Computed values

Task: estimate the PET-MAD-S 1.6 (machine-learned potential) result for Pt3Cd (Pm-3m, #221).
Answer: energy of formation -0.24 eV/atom

Q: What does PET-OMat-S (machine-learned potential) give for SrCuPtSn2 (I-4m2)?
A: The energy of formation is -0.51 eV/atom.

Task: estimate the WC result for InGa3N3As (P3m1, #156) (remark: doubtful: it includes the strain energy of another functional's geometry).
Answer: energy of formation -0.11 eV/atom

Q: What does PBEsol give for YRhPtPd (Pmmm, #47)?
A: The energy of formation is -0.74 eV/atom.

Task: estimate the PBEsol result for B3AlP2Sb2 (P3m1, #156).
Answer: energy of formation 0.14 eV/atom

Q: What does HSE06 give for NbW (Fd-3m) (remark: doubtful: it includes the strain energy of another functional's geometry)?
A: The energy of formation is -0.06 eV/atom.

Task: estimate the LAK result for Cu3Ag3Al2 (P-62m, #189) (remark: doubtful: it includes the strain energy of another functional's geometry).
Answer: energy of formation -0.01 eV/atom

Q: What does LDA give for RbNaH2I4 (I222, #23)?
A: The energy of formation is -0.98 eV/atom.

Q: What does PET-OMat-S (machine-learned potential) give for Mg4CuTl (I422)?
A: The energy of formation is 0.03 eV/atom.

Q: What does PET-OMat-S (machine-learned potential) give for LaAgGa2Al (I-4m2, #119)?
A: The energy of formation is -0.51 eV/atom.

Task: estimate the r2SCAN result for Ca4Ru (Pm-3m).
Answer: energy of formation 0.16 eV/atom

Q: What does r2SCAN+rVV10 give for Sn5Si3 (Cm, #8)?
A: The energy of formation is 0.13 eV/atom.

Q: What does r2SCAN+D3(BJ)-ATM give for La4Pt2Zn3Ag3 (Fmm2, #42)?
A: The energy of formation is -0.62 eV/atom.

Q: What does PBEsol give for TaWMoC3 (R3, #146)?
A: The energy of formation is -0.24 eV/atom.

Task: estimate the r2SCAN result for Ca2Ga4Se5S3 (P1, #1).
Answer: energy of formation -1.22 eV/atom

Task: estimate the PBEsol result for Ti2PtPdCu2Al2 (P-4m2, #115).
Answer: energy of formation -0.64 eV/atom

Task: estimate the PBEsol result for YZr2N3 (I4/mmm, #139).
Answer: energy of formation -1.89 eV/atom

Task: estimate the rev-vdW-DF2 result for KSnS3 (P-1, #2) (remark: doubtful: it includes the strain energy of another functional's geometry).
Answer: energy of formation -0.79 eV/atom

Task: estimate the r2SCAN result for Ir4Pt2NiRhAl4 (I4mm, #107).
Answer: energy of formation -0.60 eV/atom

Task: estimate the rSCAN result for AuInGa2 (P4/mmm, #123) (remark: doubtful: it includes the strain energy of another functional's geometry).
Answer: energy of formation 0.01 eV/atom

Q: What does PET-MAD-S 1.6 (machine-learned potential) give for BaLaCuS2Se (Cmcm, #63)?
A: The energy of formation is -1.97 eV/atom.

Task: estimate the vdW-DF2 result for Mo2WAl9 (Fmmm, #69).
Answer: energy of formation -0.23 eV/atom

Q: What does AM05 give for NiZnAl (Pmmm, #47) (remark: doubtful: it includes the strain energy of another functional's geometry)?
A: The energy of formation is -0.29 eV/atom.

Q: What does OFR2 give for LaYRhCu (Amm2) (remark: doubtful: it includes the strain energy of another functional's geometry)?
A: The energy of formation is -0.49 eV/atom.